transition-state theory on rev-vdW-DF2//r2SCAN+rVV10 gives triisobutylaluminium adsorbed on bare molybdenum(110) (surface cell area 1.54 nm², p = 10 Pa) (remark: this method missed its lab check on desorption) a log10(equilibrium coverage) of the molecularly adsorbed species at 250 °C, as a fraction of sites and with reactions neglected of 0.0. transition-state theory on r2SCAN+rVV10 predicts that dicarbonyl(cyclopentadienyl)cobalt adsorbed on a full inhibitor layer of (dimethylamino)trimethylsilane (bound by SiMe3(NMe2) → SiC5H14N* + ½ H2; 1.9 per nm²) on bare ruthenium(0001) (surface cell area 1.57 nm², p = 10 Pa) (remark: not checked against measurements; it binds more strongly between the inhibitors; with estimated vibrations) has a log10(equilibrium coverage) of the molecularly adsorbed species at 250 °C, as a fraction of sites and with reactions neglected of -9.9. transition-state theory on r2SCAN+rVV10 gives (cyclopentadienyl)tris(dimethylamido)hafnium adsorbed on a full inhibitor layer of trichloro(propyl)silane (bound by Si(nPr)Cl3 + H* → SiC3H7Cl2* + HCl; 2.6 per nm²), less one molecule per cell, on a-Si3N4 with 4.3 NH2/nm² and 4.3 NH/nm² (surface cell area 1.16 nm², p = 10 Pa) (remark: not checked against measurements; one patch of a glass that a learned potential made; the slab has a lower form; with estimated vibrations) a log10(equilibrium coverage) of the molecularly adsorbed species at 250 °C, as a fraction of sites and with reactions neglected of -9.2. transition-state theory on optB88-vdW//r2SCAN+rVV10 predicts that Mo(C6H6)2 adsorbed on a full inhibitor layer of butanethiol (bound by BuSH → C4H9S* + ½ H2; 5.6 per nm²) on clean (100)-oriented TiN surface (surface cell area 1.78 nm², p = 10 Pa) (remark: not checked against measurements; a structure isn't fully relaxed; its electronic state is in doubt; the reference layer relaxed to a lower form; with estimated vibrations) has a log10(equilibrium coverage) of the molecularly adsorbed species at 250 °C, as a fraction of sites and with reactions neglected of -8.9. transition-state theory on optB88-vdW//r2SCAN+rVV10 gives Mo(CO)6 adsorbed on a full inhibitor layer of ethanethiol (bound by EtSH → C2H5S* + ½ H2; 6.1 per nm²) on bare tungsten(110) (surface cell area 1.48 nm², p = 10 Pa) (remark: not checked against measurements; with estimated vibrations) a log10(equilibrium coverage) of the molecularly adsorbed species at 250 °C, as a fraction of sites and with reactions neglected of -9.1. transition-state theory on optB88-vdW//r2SCAN+rVV10 predicts that MoCl5 adsorbed on a full inhibitor layer of aniline (bound by aniline + OH* → C6H6N* + H2O; 4.5 per nm²), less one molecule per cell, on amorphous Al2O3 with 7.2 OH per nm² (1.11 nm² cell, gas at 10 Pa) (remark: not checked against measurements; one patch of a glass that a learned potential made; the adsorbed precursor has a lower state, perhaps behind a barrier; the slab has a lower form; with estimated vibrations) has a log10(equilibrium coverage) of the molecularly adsorbed species at 400 °C, as a fraction of sites and with reactions neglected of -7.2. transition-state theory on r2SCAN+rVV10 predicts that 3-hexyne adsorbed on bare Cu(111) (0.88 nm² cell, gas at 10 Pa) has a log10(equilibrium coverage) of the molecularly adsorbed species at 250 °C, as a fraction of sites and with reactions neglected of 0.0. transition-state theory on HSE06-D3(BJ)//r2SCAN+rVV10 predicts that bis(acetylacetonato)dicarbonylruthenium adsorbed on a full inhibitor layer of (dimethylamino)trimethylsilane (bound by SiMe3(NMe2) + H* → SiC3H9* + C2H7N; 2.8 per nm²), less one molecule per cell, on amorphous SiO2 with 4.1 OH per nm² (1.45 nm² cell, gas at 10 Pa) (remark: not checked against measurements; crowded by its periodic images; one patch of a glass that a learned potential made; the slab has a lower form; with estimated vibrations) has a log10(equilibrium coverage) of the molecularly adsorbed species at 250 °C, as a fraction of sites and with reactions neglected of -8.2. transition-state theory on rev-vdW-DF2//r2SCAN+rVV10 gives bis(ethylcyclopentadienyl)ruthenium adsorbed on a full inhibitor layer of butanethiol (bound by BuSH + OH* → C4H9S* + H2O; 2.7 per nm²) on amorphous TiO2 with 4.1 OH per nm² (1.46 nm² cell, gas at 10 Pa) (remark: not checked against measurements; one patch of a glass that a learned potential made; with estimated vibrations) a log10(equilibrium coverage) of the molecularly adsorbed species at 250 °C, as a fraction of sites and with reactions neglected of -7.4. transition-state theory on optB88-vdW//r2SCAN+rVV10 gives tricarbonyl(trimethylenemethane)ruthenium adsorbed on a full inhibitor layer of butanal (bound by butanal + H* → C4H9O*; 3.0 per nm²) on hydroxylated m-ZrO2(-111), bridging OH coverage 4.5 nm⁻² (surface cell area 1.33 nm², p = 10 Pa) (remark: not checked against measurements; with estimated vibrations) a log10(equilibrium coverage) of the molecularly adsorbed species at 250 °C, as a fraction of sites and with reactions neglected of -7.2. transition-state theory on optB88-vdW//r2SCAN+rVV10 gives iodoethane adsorbed on non-crystalline HfO2 with 6.7 surface OH groups per square nanometer (surface cell area 1.19 nm², p = 10 Pa) (remark: not checked against measurements; one patch of a glass that a learned potential made) a log10(equilibrium coverage) of the molecularly adsorbed species at 250 °C, as a fraction of sites and with reactions neglected of -4.4. transition-state theory on optB88-vdW//r2SCAN+rVV10 gives MoO2Cl2 adsorbed on a full inhibitor layer of (dimethylamino)trimethylsilane (bound by SiMe3(NMe2) + H* → SiC3H9* + C2H7N; 3.4 per nm²), less one molecule per cell, on OH/H-terminated Si(100)-(2×1) (one of each per dimer, all OH on the same side of the dimer row) (surface cell area 1.18 nm², p = 10 Pa) (remark: not checked against measurements; with estimated vibrations) a log10(equilibrium coverage) of the molecularly adsorbed species at 400 °C, as a fraction of sites and with reactions neglected of -7.3.